## OH-terminated amorphous SiO2 (4.1 OH nm⁻²), reaction O-H* + Ru(dmpd)2 → O-Ru(dmpd)* + Hdmpd (Ru(dmpd)2 = bis(2,4-dimethylpentadienyl)ruthenium), simulation cell cross-section 1.45 nm²
HSE06-D3(BJ)//r2SCAN+rVV10 results
remark: r2SCAN+rVV10 missed its lab check on barriers; a higher saddle may lie on the way; a lower path may exist; one patch of a glass that a learned potential made; the saddle may be that of another motion; the slab has a lower form
activation energy from the adsorbed state: 1.55 eV
transition-state energy referenced to the reactants at infinite separation: 0.18 eV

## Si(100)-(2×1), with one Cl on each dimer atom, etch step (*Ge)2SiCl2 → the surface without it + SiCl2(g) (SiCl2 leaving; once the site has reacted with 1 Cl2; Ge in place of three of the site's Si neighbours), 1.18 nm² cell
HSE06-D3(BJ)//r2SCAN+rVV10 results
remark: r2SCAN+rVV10 missed its lab check on barriers; includes the strain of a crowded layer; the saddle may be that of another motion
energy barrier: 1.17 eV
reverse activation energy from the adsorbed products: 0.00 eV
overall activation energy with desorption included, taken as the largest climb from any state to a later one: 1.54 eV